MACE-MPA-0 (machine-learned potential) run on Ca3ZnO4 (space group P-43m) finished: formation energy = -2.55 eV/atom
LDA run on CoCu4 (space group C2/m) (remark: doubtful: it includes the strain energy of another functional's geometry) finished: formation energy = 0.11 eV/atom